DFT results

crystal, system, method, remark, result
melt-quenched amorphous InGaZnO4 (quench rate 270 K/ps), "Ga atom (bonded to 4 O at 1.83 to 1.85 Å), defect-free, quenched sample 1", HSE06 on r²SCAN geometries, such values missed their lab check; a learned potential made the glass, ⁷¹Ga QCC (C_Q) -15.8 MHz
amorphous indium gallium zinc oxide with an atomic ratio of In:Ga:Zn = 2:1:1, "Ga atom (bonded to 4 O at 1.81 to 1.94 Å), defect-free, quenched sample 3", r²SCAN with semicore states, such values missed their lab check; a learned potential made the glass, ⁷¹Ga QCC (C_Q) 21.4 MHz
amorphous In-Ga-Zn oxide (In:Ga:Zn = 3:1:2), "Ga atom (bonded to 4 O; 2.94 Å from the defect) at an O vacancy (charge 0; the missing O was bonded to 2 In and 1 Ga; nearest metals In at 1.5 Å, In at 1.6 Å, Ga at 2.9 Å, Ga at 3.1 Å and In at 3.4 Å)", LAK on r²SCAN geometries, such values missed their lab check; a learned potential made the glass; it may ionize in a larger cell; includes a lasting rearrangement of the glass, ⁷¹Ga QCC (C_Q) 16.1 MHz
amorphous Ga-Zn mixed oxide with a molar Ga-to-Zn ratio of 2:1, "Ga atom (bonded to 4 O at 1.84 to 1.87 Å), defect-free, quenched sample 1", HSE06 on r²SCAN geometries, such values missed their lab check; a learned potential made the glass, ⁷¹Ga QCC (C_Q) 20.2 MHz
amorphous indium gallium zinc oxide with an atomic ratio of In:Ga:Zn = 2:1:2, "Ga atom (bonded to 4 O; to 5 O without the defect; 3.23 Å from the defect) at an O vacancy holding two H (charge 0; as two H on metals; the missing O was bonded to 1 In, 1 Ga and 2 Zn; nearest metals Zn at 2.0 Å, Zn at 2.0 Å, Ga at 2.5 Å, In at 2.8 Å and Zn at 3.1 Å)", HSE06 on r²SCAN geometries, such values missed their lab check; a learned potential made the glass; includes a lasting rearrangement of the glass, ⁷¹Ga QCC (C_Q) 22.8 MHz
amorphous indium gallium zinc oxide with an atomic ratio of In:Ga:Zn = 1:2:1, "Ga atom (bonded to 4 O; 3.97 Å from the defect) at an O vacancy holding one H (charge -1; as H on metal; the missing O was bonded to 3 In and 1 Ga; nearest metals Ga at 2.3 Å, In at 2.3 Å, In at 2.4 Å, In at 2.5 Å and Zn at 3.1 Å)", HSE06 on r²SCAN geometries, "such values missed their lab check; a learned potential made the glass; it may ionize in a larger cell; metals trap two of the electrons, and in HSE06 such forms are almost never as stable as charge +1; includes a lasting rearrangement of the glass; the sign means little, as η is near 1", ⁷¹Ga QCC (C_Q) 13.3 MHz
Ga2O3 with an amorphous structure, "Ga atom (bonded to 5 O; 3.75 Å from the defect) at interstitial H (charge -1; as a hydroxyl; nearest metals Ga at 2.4 Å, Ga at 2.7 Å, Ga at 3.6 Å, Ga at 3.7 Å and Ga at 3.7 Å)", LAK on r²SCAN geometries, "such values missed their lab check; a learned potential made the glass; metals trap two of the electrons, and in HSE06 such forms are almost never as stable as charge +1", ⁷¹Ga QCC (C_Q) -28.3 MHz
amorphous indium gallium zinc oxide with an atomic ratio of In:Ga:Zn = 1:3:6, "Ga atom (bonded to 5 O at 1.86 to 2.03 Å), defect-free, quenched sample 2", LAK on r²SCAN geometries, such values missed their lab check; a learned potential made the glass, ⁷¹Ga QCC (C_Q) -13.3 MHz
amorphous In-Ga oxide (In:Ga = 1:5), "Ga atom (bonded to 4 O; 3.55 Å from the defect) at an O vacancy (charge +2; the missing O was bonded to 3 Ga; nearest metals Ga at 2.1 Å, Ga at 2.6 Å, Ga at 2.7 Å, Ga at 3.1 Å and Ga at 3.4 Å)", LAK on r²SCAN geometries, such values missed their lab check; a learned potential made the glass; includes a lasting rearrangement of the glass, ⁷¹Ga QCC (C_Q) -18.3 MHz
amorphous In-Ga-Zn oxide (In:Ga:Zn = 1:3:2), "Ga atom (with a share of the trapped electrons; neighbours O at 1.87, 1.98 and 1.99 Å; nearest metal Ga at 2.53 Å; 1.4 Å from the defect) at an O vacancy (charge 0; the missing O was bonded to 3 Ga; nearest metals Ga at 1.4 Å, Ga at 1.6 Å, Ga at 3.3 Å, Zn at 3.3 Å and Zn at 3.3 Å)", r2SCAN, such values missed their lab check; a learned potential made the glass, ⁷¹Ga QCC (C_Q) -25.5 MHz; electric-field-gradient (EFG) asymmetry η 0.46
amorphous indium gallium zinc oxide with an atomic ratio of In:Ga:Zn = 2:2:1, "Ga atom (bonded to 4 O; 2.45 Å from the defect) at interstitial H (charge -1; as H on metal; nearest metals In at 1.7 Å, Ga at 2.5 Å, Ga at 2.6 Å, Ga at 3.3 Å and Ga at 3.3 Å)", r2SCAN, such values missed their lab check; a learned potential made the glass; the structure isn't a minimum in HSE06; usually not the lowest form at this charge, ⁷¹Ga QCC (C_Q) -25.0 MHz; electric-field-gradient (EFG) asymmetry η 0.76
amorphous indium gallium zinc oxide with an atomic ratio of In:Ga:Zn = 2:3:1, "Ga atom (bonded to 4 O at 1.81 to 1.90 Å) (the lower in coupling of 2 such), defect-free, quenched sample 2", r²SCAN with semicore states, such values missed their lab check; a learned potential made the glass, ⁷¹Ga QCC (C_Q) 16.8 MHz
amorphous Ga-Zn oxide (Ga:Zn = 1:1), "Ga atom (bonded to 5 O; 2.99 Å from the defect) at interstitial H (charge -1; as H on metal; nearest metals Zn at 1.6 Å, Ga at 2.2 Å, Ga at 2.4 Å, Ga at 2.9 Å and Ga at 3.0 Å)", r2SCAN, "such values missed their lab check; a learned potential made the glass; usually not the lowest form at this charge; the sign means little, as η is near 1", ⁷¹Ga QCC (C_Q) -18.1 MHz; electric-field-gradient (EFG) asymmetry η 0.94